Calculated properties

Q: What does PBEsol give for Cl at the (10-12)[1-210] symmetric tilt grain boundary of hcp Ru (one solute atom per 0.69 nm²) (remark: only its sign in r2SCAN was checked against measurements)?
A: The solute-induced change in the work of separation per solute atom in the Rice-Wang model, solute staying where cleavage leaves it (negative = embrittling) is -3.75 eV.

Task: estimate the PBEsol result for S at a Σ = 7 (321)[-111] symmetric tilt boundary in BCC Mo (one solute atom per 0.93 nm²) (remark: only its sign in r2SCAN was checked against measurements).
Answer: change in Griffith work of interfacial separation per solute atom (Rice-Wang, negative if embrittling), solute at the energetically preferred site on either fracture surface -1.76 eV

Task: estimate the r2SCAN result for Cl substituting for Al at the metastable form of the coincidence interface of NiAl(110) with N-terminated wurtzite AlN(000-1) (one solute atom per 0.93 nm², matched at 8:11 surface cells, rotated by 12.4°, AlN strained by 3.7% and -2.7%) (remark: this method missed its lab check; an idealized interface, with no sites tried inside the AlN; the clean interface may be only metastable; the conductor would break within itself first; the fracture surfaces are metastable).
Answer: Rice-Wang change in work of separation per solute atom, solute on the NiAl fracture surface (negative if embrittling) -2.86 eV and ΔW_sep (solute on the NiAl fracture surface) -0.49 J m⁻²

Q: What does RPBE+D4 give for Th at the coincidence interface of Ir(111) with two sheets of graphene (one solute atom per 0.83 nm², matched at 13:16 surface cells, rotated by 13.9°, graphene strained by -0.5% and -0.5%) (remark: the same calculation in r2SCAN missed its lab check; an idealized interface, with no sites tried inside the graphene)?
A: The ΔW_sep per solute atom (Rice-Wang), solute on the Ir fracture surface, negative for embrittlement is -0.01 eV.

Task: estimate the r2SCAN result for Mg at the Σ5 (310)[001] symmetric tilt grain boundary in fcc Al (one solute atom per 1.01 nm²) (remark: only its sign was checked against measurements).
Answer: change in Griffith work of interfacial separation per solute atom (Rice-Wang, negative if embrittling), solute at the energetically preferred site on either fracture surface 0.21 eV and change in ideal work of separation per area, solute in its most stable free-surface site on either side 0.03 J m⁻²

Task: estimate the r2SCAN result for Mg at the Cu(111)/TaN(0001) coincidence interface with N-terminated WC-type TaN (one solute atom per 0.66 nm², matched at 4:3 surface cells, rotated by 30°, TaN strained by -0.6% and -0.6%) (remark: this method missed its lab check; an idealized interface, with no sites tried inside the TaN; the fracture surfaces are metastable).
Answer: ΔW_sep per solute atom (Rice-Wang), solute on the Cu fracture surface, negative for embrittlement 0.55 eV and change in ideal work of separation per area, solute remaining on the Cu surface 0.13 J m⁻²

Task: estimate the RPBE result for S at the coincidence interface of Rh(111) with Ti-terminated TiN(111) (one solute atom per 1.00 nm², matched at 16:13 surface cells, rotated by 13.9°, TiN strained by -0.4% and -0.4%) (remark: the same calculation in r2SCAN missed its lab check; an idealized interface, with no sites tried inside the TiN; the conductor would break within itself first).
Answer: ΔW_sep per solute atom (Rice-Wang), solute on the Rh fracture surface, negative for embrittlement -2.66 eV

Q: What does r2SCAN give for S substituting for Al at the metastable form of the coincidence interface of Al-terminated θ-CuAl2(001) with Ta-terminated WC-type TaN(0001) (one solute atom per 1.08 nm², matched at 3:15 surface cells, rotated by 15°, TaN strained by 0.1% and -3.7%) (remark: this method missed its lab check; an idealized interface, with no sites tried inside the TaN; the clean interface may be only metastable; the fracture surfaces are metastable; the host has moments that may be an artifact; the conductor would break within itself first)?
A: The Rice-Wang change in work of separation per solute atom, solute on the TaN fracture surface (negative if embrittling) is -3.74 eV and the ΔW_sep (solute on the TaN fracture surface) is -0.55 J m⁻².

Q: What does r2SCAN give for P replacing Al at the coincidence interface between NiAl(110) and Ru(0001) (one solute atom per 0.93 nm², matched at 8:15 surface cells, rotated by 30°, Ru strained by -0.2% and -2.2%) (remark: this method missed its lab check; an idealized interface, with no sites tried inside the Ru; the conductor would break within itself first)?
A: The Rice-Wang change in work of separation per solute atom, solute on the NiAl fracture surface (negative if embrittling) is -0.44 eV and the ΔW_sep (solute on the NiAl fracture surface) is -0.08 J m⁻².

Task: estimate the r2SCAN result for an atom of arsenic in place of silicon at the coincidence boundary between (0001)-oriented titanium and the Si-terminated (111) face of CoSi2 (one solute atom per 0.86 nm², matched at 7:12 surface cells, rotated by 10.9°, Ti strained by -2.2% and -2.2%) (remark: this method missed its lab check; an idealized interface, with no sites tried inside the Ti; the partner has distorted; the fracture surfaces are metastable; the host has moments that may be an artifact; the interface was relaxed in a higher electronic state; the conductor would break within itself first).
Answer: Rice-Wang change in work of separation per solute atom, solute on the CoSi2 fracture surface (negative if embrittling) -0.76 eV and ΔW_sep (solute on the CoSi2 fracture surface) -0.14 J m⁻²

Q: What does RPBE give for interstitial F at the coincidence interface of Si-terminated NiSi2(111) with Ti-terminated TiN(111) (one solute atom per 0.88 nm², matched at 7:12 surface cells, rotated by 10.9°, TiN strained by -2.8% and -2.8%) (remark: the same calculation in r2SCAN missed its lab check; an idealized interface, with no sites tried inside the TiN; the conductor would break within itself first)?
A: The Rice-Wang change in work of separation per solute atom, solute on the NiSi2 fracture surface (negative if embrittling) is -1.61 eV.

Q: What does PBEsol give for interstitial H at the Σ3 (112)[1-10] symmetric tilt grain boundary in L12 Al3Sc (one solute atom per 1.64 nm²) (remark: not checked against measurements; the cut leaves faces that lie above the crystal's plain ones)?
A: The change in Griffith work of interfacial separation per solute atom (Rice-Wang, negative if embrittling), solute at the energetically preferred site on either fracture surface is -0.66 eV.

Task: estimate the PBEsol result for the P_Si substitutional defect at the (103) symmetric [010]-tilt grain boundary in C11b MoSi2 (one solute atom per 0.99 nm²) (remark: not checked against measurements).
Answer: solute-induced change in the work of separation per solute atom in the Rice-Wang model, solute staying where cleavage leaves it (negative = embrittling) -0.67 eV

Task: estimate the PBEsol result for Mg solute atom at the [001] symmetric tilt Σ5 (210) grain boundary in face-centred cubic Cu (one solute atom per 0.86 nm²) (remark: only its sign in r2SCAN was checked against measurements).
Answer: change in Griffith work of interfacial separation per solute atom (Rice-Wang, negative if embrittling), solute at the energetically preferred site on either fracture surface -0.41 eV

Q: What does PBEsol give for H segregant at the O-terminated Mo(110)/SiO2(0001) coincidence interface (SiO2 as α-quartz) (one solute atom per 1.19 nm², matched at 17:6 surface cells, rotated by 4.7°, SiO2 strained by -0.9% and -4.3%) (remark: the same calculation in r2SCAN missed its lab check; an idealized interface, with no sites tried inside the SiO2; the partner has distorted; the conductor would break within itself first; the fracture surfaces are metastable; the bare oxygen-rich face may have a lower form)?
A: The ΔW_sep per solute atom (Rice-Wang), solute on the Mo fracture surface, negative for embrittlement is -0.44 eV.

Task: estimate the r2SCAN result for the interfacial fluorine interstitial in coincidence-matched C54-TiSi2(001)/TiN(111) with the TiN slab terminated by Ti (one solute atom per 1.38 nm², matched at 7:19 surface cells, rotated by 4.2°, TiN strained by -3.1% and -3.6%, with a the shortest axis and c the longest) (remark: this method missed its lab check; an idealized interface, with no sites tried inside the TiN; may not be fully relaxed; the host has moments that may be an artifact; the interface was relaxed in a higher electronic state; the conductor would break within itself first).
Answer: Rice-Wang change in work of separation per solute atom, solute on the TiN fracture surface (negative if embrittling) -2.33 eV and ΔW_sep (solute on the TiN fracture surface) -0.27 J m⁻²

Q: What does PBEsol give for Sn at the fcc Au Σ9 (221)[1-10] symmetric tilt GB (one solute atom per 0.77 nm²) (remark: only its sign in r2SCAN was checked against measurements)?
A: The change in Griffith work of interfacial separation per solute atom (Rice-Wang, negative if embrittling), solute at the energetically preferred site on either fracture surface is -0.64 eV.

Task: estimate the r2SCAN result for C interstitial solute at the Sigma 5 (310) symmetric tilt grain boundary with tilt axis [001] in CsCl-type RuAl (one solute atom per 0.84 nm²) (remark: not checked against measurements).
Answer: change in Griffith work of interfacial separation per solute atom (Rice-Wang, negative if embrittling), solute at the energetically preferred site on either fracture surface -0.47 eV, change in ideal work of separation per area, solute in its most stable free-surface site on either side -0.09 J m⁻² and fracture-surface segregation energy, lowest over the sites of both surfaces, relative to interstitial solute in bulk RuAl (negative = attractive) -1.29 eV

Q: What does PBEsol give for Cl at the Ir(111)/TaN(0001) coincidence interface with Ta-terminated WC-type TaN (one solute atom per 1.02 nm², matched at 16:13 surface cells, rotated by 13.9°, TaN strained by 2.7% and 2.7%) (remark: the same calculation in r2SCAN missed its lab check; an idealized interface, with no sites tried inside the TaN; the conductor would break within itself first)?
A: The ΔW_sep per solute atom (Rice-Wang), solute on the Ir fracture surface, negative for embrittlement is -4.71 eV.

Q: What does PBEsol give for F at the coincidence boundary between Mo (110) and 3C-SiC (111) terminated by Si (one solute atom per 0.84 nm², matched at 6:5 surface cells, rotated by 19.5°, SiC strained by 2.3% and 0.2%) (remark: the same calculation in r2SCAN missed its lab check; an idealized interface, with no sites tried inside the SiC)?
A: The ΔW_sep per solute atom (Rice-Wang), solute on the Mo fracture surface, negative for embrittlement is -3.55 eV.

Task: estimate the r2SCAN result for NiAl (CsCl prototype), Σ5 (210)[001] symmetric tilt GB, S on Ni site (one solute atom per 0.73 nm²) (remark: not checked against measurements; the host has moments that may be an artifact).
Answer: change in Griffith work of interfacial separation per solute atom (Rice-Wang, negative if embrittling), solute at the energetically preferred site on either fracture surface -3.17 eV, change in ideal work of separation per area, solute in its most stable free-surface site on either side -0.69 J m⁻² and surface binding energy of the solute with respect to a substitutional site in bulk NiAl, most stable site on either fracture surface, negative for binding -4.66 eV

Task: estimate the r2SCAN result for fcc Ir Σ11 (113)[1-10] symmetric tilt grain boundary containing W solute (one solute atom per 0.86 nm²) (remark: only its sign was checked against measurements).
Answer: change in Griffith work of interfacial separation per solute atom (Rice-Wang, negative if embrittling), solute at the energetically preferred site on either fracture surface 0.04 eV and change in ideal work of separation per area, solute in its most stable free-surface site on either side 0.01 J m⁻²

Task: estimate the PBEsol result for RhAl (CsCl prototype), Σ5 (310)[001] symmetric tilt GB, Cl on Rh site (one solute atom per 0.84 nm²) (remark: not checked against measurements).
Answer: solute-induced change in the work of separation per solute atom in the Rice-Wang model, solute staying where cleavage leaves it (negative = embrittling) -3.96 eV

Task: estimate the RPBE result for As substituting for Si at the coincidence interface of tetragonal WSi2(110) with Si-terminated 3C-SiC(111) (one solute atom per 0.71 nm², matched at 4:9 surface cells, rotated by 0.2°, SiC strained by -1.7% and -2.5%) (remark: the same calculation in r2SCAN missed its lab check; an idealized interface, with no sites tried inside the SiC).
Answer: Rice-Wang change in work of separation per solute atom, solute on the WSi2 fracture surface (negative if embrittling) -0.12 eV